{"compound": "AlGa2N2P", "space_group": "No. 156", "system": "at 15 GPa", "method": "DFT (PBEsol)", "electronic DOS in a window of about ±0.2 eV centered on the Fermi energy [states/eV per atom]": 0.126}
{"compound": "CsCl-type TiNi", "system": "at 16 GPa", "method": "DFT (r2SCAN)", "electronic DOS in a window of about ±0.2 eV centered on the Fermi energy [states/eV per atom]": 1.183, "average electron speed at the Fermi level [10⁵ m/s]": 3.856}
{"compound": "NdZnIn3", "space_group": "I4mm", "method": "PBEsol+U", "electronic DOS in a window of about ±0.2 eV centered on the Fermi energy [states/eV per atom]": 0.891, "spin polarization P close to the Fermi level [%]": 71.11, "maximum local spin moment [μB]": 3.137}
{"compound": "CdSr2GeN", "space_group": "No. 11", "system": "-2% biaxial strain in the (001) plane", "method": "vdW-DF2", "electronic DOS in a window of about ±0.2 eV centered on the Fermi energy [states/eV per atom]": 0.438}
{"compound": "In2Ag2Cu4Au", "space_group": "No. 12", "method": "vdW-DF-C09", "electronic DOS in a window of about ±0.2 eV centered on the Fermi energy [states/eV per atom]": 0.269}
{"compound": "RhTi5", "space_group": "No. 12", "method": "DFT (PBEsol)", "electronic DOS in a window of about ±0.2 eV centered on the Fermi energy [states/eV per atom]": 1.425}
{"compound": "CoCa8", "space_group": "No. 225", "system": "+0.75% uniaxial strain along [110]", "method": "DFT-LDA", "remark": "doubtful", "electronic DOS in a window of about ±0.2 eV centered on the Fermi energy [states/eV per atom]": 0.810}
{"compound": "Cu2BaSi", "space_group": "No. 194", "method": "DFT-LDA", "electronic DOS in a window of about ±0.2 eV centered on the Fermi energy [states/eV per atom]": 0.383}
{"compound": "InMg7", "space_group": "No. 187", "method": "vdW-DF2", "electronic DOS in a window of about ±0.2 eV centered on the Fermi energy [states/eV per atom]": 0.424}
{"compound": "Sn4Au2Ni", "space_group": "No. 166", "method": "hybrid DFT (HSE06)", "electronic DOS in a window of about ±0.2 eV centered on the Fermi energy [states/eV per atom]": 0.358}
{"compound": "GaFeMn4", "space_group": "No. 12", "method": "DFT (r2SCAN)", "electronic DOS in a window of about ±0.2 eV centered on the Fermi energy [states/eV per atom]": 0.695, "spin polarization P close to the Fermi level [%]": -52.78, "maximum local spin moment [μB]": 3.604}
{"compound": "WGe2", "space_group": "I4/mmm", "system": "+2.4% biaxial strain in the (110) plane", "method": "HSE12s", "electronic DOS in a window of about ±0.2 eV centered on the Fermi energy [states/eV per atom]": 0.150, "average electron speed at the Fermi level [10⁵ m/s]": 5.138, "E_strain [meV atom⁻¹]": 25.56, "direction-averaged in-plane stress σ_ip (positive for tension) [GPa]": 10.77}
{"compound": "Sn2Ca", "space_group": "No. 166", "method": "DFT (PBEsol)", "electronic DOS in a window of about ±0.2 eV centered on the Fermi energy [states/eV per atom]": 0.216, "average electron speed at the Fermi level [10⁵ m/s]": 4.774}
{"compound": "Nb3MoN4", "space_group": "P-6m2", "method": "rev-vdW-DF2", "electronic DOS in a window of about ±0.2 eV centered on the Fermi energy [states/eV per atom]": 0.283}
{"compound": "VFe3", "space_group": "Pm-3m", "method": "MS-B86bl", "remark": "doubtful", "electronic DOS in a window of about ±0.2 eV centered on the Fermi energy [states/eV per atom]": 1.024, "average electron speed at the Fermi level [10⁵ m/s]": 2.262, "spin polarization P close to the Fermi level [%]": -79.30, "maximum local spin moment [μB]": 2.180}
{"compound": "Mo2W3Ni", "space_group": "Amm2", "system": "at 8 GPa", "method": "DFT (PBEsol)", "electronic DOS in a window of about ±0.2 eV centered on the Fermi energy [states/eV per atom]": 1.190}
{"compound": "AuAgCa2As2", "space_group": "No. 187", "method": "DFT (PBEsol)", "electronic DOS in a window of about ±0.2 eV centered on the Fermi energy [states/eV per atom]": 0.050}
{"compound": "Ni2Rh3Mo5", "space_group": "No. 8", "system": "at 10 GPa", "method": "HSE12s", "electronic DOS in a window of about ±0.2 eV centered on the Fermi energy [states/eV per atom]": 0.623}
{"compound": "Ta2Mn3Al", "space_group": "P4/mmm", "system": "-3.6% biaxial strain in the (110) plane", "method": "DFT (PBEsol)", "electronic DOS in a window of about ±0.2 eV centered on the Fermi energy [states/eV per atom]": 0.815, "spin polarization P close to the Fermi level [%]": -64.89, "maximum local spin moment [μB]": 0.817, "E_strain [meV atom⁻¹]": 48.50, "direction-averaged in-plane stress σ_ip (positive for tension) [GPa]": -17.25}
{"compound": "TaC (tantalum carbide)", "space_group": "No. 189", "system": "-1% biaxial strain in the (10-10) plane", "method": "DFT (PBEsol)", "electronic DOS in a window of about ±0.2 eV centered on the Fermi energy [states/eV per atom]": 0.649, "E_strain [meV atom⁻¹]": 2.343, "direction-averaged in-plane stress σ_ip (positive for tension) [GPa]": -2.812}
{"compound": "GaPd2Ba", "space_group": "No. 166", "method": "DFT (r2SCAN)", "electronic DOS in a window of about ±0.2 eV centered on the Fermi energy [states/eV per atom]": 0.457, "average electron speed at the Fermi level [10⁵ m/s]": 5.409}
{"compound": "Ge2Si5C", "space_group": "P3m1", "method": "LAK", "electronic DOS in a window of about ±0.2 eV centered on the Fermi energy [states/eV per atom]": 0.046}
{"compound": "MnTbSb2", "space_group": "No. 129", "system": "+1.2% biaxial strain in the (001) plane", "method": "DFT (r2SCAN)", "electronic DOS in a window of about ±0.2 eV centered on the Fermi energy [states/eV per atom]": 1.005, "spin polarization P close to the Fermi level [%]": -44.60, "maximum local spin moment [μB]": 5.954, "direction-averaged in-plane stress σ_ip (positive for tension) [GPa]": 1.585}
{"compound": "In3AgIr2Y3", "space_group": "No. 189", "system": "at 8 GPa", "method": "EV93", "electronic DOS in a window of about ±0.2 eV centered on the Fermi energy [states/eV per atom]": 0.611}